Simulation summary

Compound & Symmetry & Method & Remark & Bulk modulus divided by modulus of rigidity & Compressional wave velocity [km/s] & v$_{t}$ [km/s] & Average sound velocity [km/s] & Debye temperature (Θ$_{D}$) [K] & Glass limit of κ$_{lat}$ [W m⁻¹ K⁻¹] \\
\hline
rhombohedral Ag$_{6}$(TeO$_{6}$)(O$_{2}$) & R$\bar{3}$ & r2SCAN & - & 4.21 & 2.90 & 1.23 & 1.39 & 173 & 0.52 \\
cubic TaNi$_{4}$Ag & F$\bar{4}$3m & r2SCAN & metallic, and in good metals electrons carry most of the heat & 2.17 & 5.57 & 2.97 & 3.32 & 428 & 1.2 \\
PtCuAg2 & R3m & r2SCAN & metallic, and in good metals electrons carry most of the heat & 3.06 & 4.09 & 1.95 & 2.19 & 263 & 0.72 \\
Ag6AuIn & P-6m2 & r2SCAN & metallic, and in good metals electrons carry most of the heat & 3.46 & 3.59 & 1.64 & 1.85 & 211 & 0.56 \\
tetragonal KAu$_{4}$In$_{2}$ & I4/mcm & r2SCAN & metallic, and in good metals electrons carry most of the heat & 3.19 & 3.05 & 1.43 & 1.61 & 169 & 0.41 \\
ZrMn6Si6 & P6/mmm & r2SCAN & metallic, and in good metals electrons carry most of the heat & 1.32 & 7.76 & 4.77 & 5.26 & 666 & 1.7 \\
triclinic C$_{14}$H$_{12}$F$_{12}$I$_{2}$N$_{2}$ & P$\bar{1}$ & r²SCAN+rVV10 & - & 2.17 & 3.00 & 1.60 & 1.79 & 237 & 0.68 \\
cubic Ag$_{6}$MnGeS$_{8}$ & F$\bar{4}$3m & r2SCAN & metallic, and in good metals electrons carry most of the heat & 4.75 & 4.02 & 1.63 & 1.85 & 196 & 0.52 \\
LaZrNi2As2 & P-3m1 & r2SCAN & metallic, and in good metals electrons carry most of the heat & 2.15 & 5.26 & 2.82 & 3.15 & 356 & 0.88 \\
orthorhombic SrPd$_{4}$As$_{2}$ & Cmmm & r2SCAN & metallic, and in good metals electrons carry most of the heat & 2.81 & 3.80 & 1.87 & 2.10 & 235 & 0.60 \\
CaSbF5 & P21/c & r2SCAN & - & 1.96 & 3.46 & 1.90 & 2.12 & 259 & 0.68 \\
Sr6YMn(BO3)6 & #2 & r²SCAN+U & - & 1.87 & 5.87 & 3.28 & 3.65 & 471 & 1.3 \\
Dy6Zn23 & Fm-3m & r2SCAN & metallic, and in good metals electrons carry most of the heat & 1.76 & 4.25 & 2.42 & 2.69 & 312 & 0.77 \\
orthorhombic BaCa$_{2}$Ge$_{4}$ & Immm & r2SCAN & metallic, and in good metals electrons carry most of the heat & 1.46 & 4.38 & 2.62 & 2.90 & 290 & 0.61 \\
monoclinic Ti$_{4}$Ni$_{2}$In$_{5}$ & P2/m & r2SCAN & metallic, and in good metals electrons carry most of the heat & 1.65 & 5.02 & 2.91 & 3.22 & 366 & 0.88 \\
trigonal ordered W$_{0.25}$Mo$_{0.75}$Se$_{0.5}$S$_{1.5}$ & P3m1 & r²SCAN+rVV10 & - & 1.44 & 4.24 & 2.55 & 2.82 & 316 & 0.74 \\